Computed values

r²SCAN+rVV10 run on GaNaTe2 (space group I4/mcm, No. 140) finished: mass density = 5.08 g/cm^3, E_hull (compound itself excluded from the hull) = -2 meV per atom, E_coh per atom = 2.99 eV per atom
r2SCAN run on CoMg2H5 (space group P4/nmm, No. 129) finished: mass density = 2.95 g/cm^3, E_hull (compound itself excluded from the hull) = -59 meV per atom, E_coh per atom = 2.77 eV per atom [observed: density 2.882 g/cm³]
r2SCAN run on cotunnite-type SrH2 (space group Pnma) finished: mass density = 3.34 g/cm^3, E_hull (compound itself excluded from the hull) = -573 meV per atom, E_coh per atom = 2.82 eV per atom [observed: density 3.26 g/cm³ (orthorhombic), cohesive energy 2.69 eV per atom]
r2SCAN run on HgCu5Th (space group Pnma, No. 62) finished: mass density = 11.36 g/cm^3, E_hull (compound itself excluded from the hull) = -21 meV per atom, E_coh per atom = 3.87 eV per atom, total DOS at the Fermi energy = 0.56 per eV per atom
r²SCAN+rVV10 run on MgCu2SiSeS3 (space group Pmn21, No. 31) finished: mass density = 3.85 g/cm^3, E_hull (compound itself excluded from the hull) = 23 meV per atom, E_coh per atom = 4.13 eV per atom
r2SCAN run on BaSiN2 (space group Cmce, No. 64) finished: mass density = 5.27 g/cm^3, E_hull (compound itself excluded from the hull) = -133 meV per atom, E_coh per atom = 5.44 eV per atom
r²SCAN+U run on CuBa2F6 (space group Cmce, No. 64) finished: mass density = 5.51 g/cm^3, E_hull (compound itself excluded from the hull) = -12 meV per atom
r2SCAN run on Zr4PbC3 (space group R-3m) finished: mass density = 7.95 g/cm^3, E_hull (compound itself excluded from the hull) = 22 meV per atom, E_coh per atom = 6.95 eV per atom, total DOS at the Fermi energy = 0.32 per eV per atom
r²SCAN+rVV10 run on Bi3SbS6 (space group P21/m) finished: mass density = 6.02 g/cm^3, E_hull (compound itself excluded from the hull) = 32 meV per atom, E_coh per atom = 3.28 eV per atom
r2SCAN run on Ga2Co3Er (space group P6/mmm, No. 191) finished: mass density = 9.20 g/cm^3, E_hull (compound itself excluded from the hull) = 34 meV per atom, total DOS at the Fermi energy = 0.54 per eV per atom
r2SCAN run on Mg3Te2Se (space group Cc) finished: mass density = 3.62 g/cm^3, E_hull (compound itself excluded from the hull) = 13 meV per atom, E_coh per atom = 3.22 eV per atom
r2SCAN run on MoZnN2 (space group P63mc, No. 186) finished: mass density = 7.52 g/cm^3, E_coh per atom = 4.59 eV per atom
r²SCAN+rVV10 run on Ge3As2Te6 (space group R-3m, No. 166) finished: mass density = 6.29 g/cm^3, E_hull (compound itself excluded from the hull) = 32 meV per atom, E_coh per atom = 3.02 eV per atom [observed: density 6.29 g/cm³ (trigonal, X-ray density)]
r2SCAN run on SrCa(O2)2 (space group C2/m) finished: mass density = 4.10 g/cm^3, E_hull (compound itself excluded from the hull) = 48 meV per atom, E_coh per atom = 4.60 eV per atom
r2SCAN run on Ga2CuAsTe2 (space group I-4m2, No. 119) finished: mass density = 5.73 g/cm^3, E_hull (compound itself excluded from the hull) = 17 meV per atom, E_coh per atom = 3.19 eV per atom
r2SCAN run on NiCo5 (space group P-62m, No. 189) finished: mass density = 9.23 g/cm^3, E_hull (compound itself excluded from the hull) = 23 meV per atom, E_coh per atom = 4.71 eV per atom, total DOS at the Fermi energy = 0.84 per eV per atom
r²SCAN+U+rVV10 run on SrCuZnP2O8 (space group P-1, No. 2) finished: mass density = 4.52 g/cm^3, E_hull (compound itself excluded from the hull) = -2 meV per atom
r2SCAN run on MgCu2-type Ni2Sc finished: mass density = 6.71 g/cm^3, E_hull (compound itself excluded from the hull) = -65 meV per atom, E_coh per atom = 4.93 eV per atom, total DOS at the Fermi energy = 0.63 per eV per atom
r²SCAN+rVV10 run on InP finished: mass density = 4.75 g/cm^3, E_hull (compound itself excluded from the hull) = -251 meV per atom, E_coh per atom = 3.45 eV per atom [observed: density 4.79 g/cm³ (cubic), cohesive energy 3.48 eV per atom]
r²SCAN+rVV10 run on Bi2Sr2S5 (space group Pnma, No. 62) finished: mass density = 5.35 g/cm^3, E_hull (compound itself excluded from the hull) = 21 meV per atom, E_coh per atom = 4.04 eV per atom
r2SCAN run on PdRhLa3 (space group P21/c, No. 14) finished: mass density = 7.30 g/cm^3, E_hull (compound itself excluded from the hull) = 28 meV per atom, E_coh per atom = 4.95 eV per atom, total DOS at the Fermi energy = 0.84 per eV per atom
r2SCAN run on Ba2Rb2O3 (space group R-3m, No. 166) finished: mass density = 4.77 g/cm^3, E_hull (compound itself excluded from the hull) = 32 meV per atom, E_coh per atom = 4.01 eV per atom
r2SCAN run on Co3FeB4 (space group Pm, No. 6) finished: mass density = 7.46 g/cm^3, E_hull (compound itself excluded from the hull) = 26 meV per atom, E_coh per atom = 5.68 eV per atom, total DOS at the Fermi energy = 0.28 per eV per atom
r2SCAN run on SrMg5Sn2 (space group Immm) finished: mass density = 3.50 g/cm^3, E_hull (compound itself excluded from the hull) = 47 meV per atom, E_coh per atom = 2.41 eV per atom, total DOS at the Fermi energy = 0.28 per eV per atom
r2SCAN run on CdBa (space group Pm-3m, No. 221) finished: mass density = 5.41 g/cm^3, E_hull (compound itself excluded from the hull) = -22 meV per atom, total DOS at the Fermi energy = 0.70 per eV per atom
r²SCAN+rVV10 run on HgCa2As2 (space group Cmc21, No. 36) finished: mass density = 5.74 g/cm^3, E_hull (compound itself excluded from the hull) = 0 meV per atom, E_coh per atom = 3.29 eV per atom
r2SCAN run on Ga4CoCa2Ge2 (space group I4/mmm, No. 139) finished: mass density = 5.49 g/cm^3, E_hull (compound itself excluded from the hull) = 36 meV per atom, E_coh per atom = 3.56 eV per atom, total DOS at the Fermi energy = 0.23 per eV per atom
r2SCAN run on Ho6CoBi2 (space group P-62m) finished: mass density = 9.97 g/cm^3, E_hull (compound itself excluded from the hull) = 14 meV per atom, total DOS at the Fermi energy = 0.54 per eV per atom
r²SCAN+U run on MgCu5O8 (space group I-4m2, No. 119) finished: mass density = 5.54 g/cm^3, E_hull (compound itself excluded from the hull) = 95 meV per atom
r2SCAN run on Mn3GeN (space group I4/mcm) finished: mass density = 6.66 g/cm^3, E_hull (compound itself excluded from the hull) = 9 meV per atom, E_coh per atom = 4.06 eV per atom, total DOS at the Fermi energy = 0.39 per eV per atom
r2SCAN run on MnP-type WP finished: mass density = 12.28 g/cm^3, E_hull (compound itself excluded from the hull) = 32 meV per atom, E_coh per atom = 6.07 eV per atom, total DOS at the Fermi energy = 0.37 per eV per atom [observed: density 12.06 g/cm³ (MnP type, direct density measurement)]
r2SCAN run on Li2S2O7 (space group Pnma) finished: mass density = 2.40 g/cm^3, E_hull (compound itself excluded from the hull) = -44 meV per atom, E_coh per atom = 4.40 eV per atom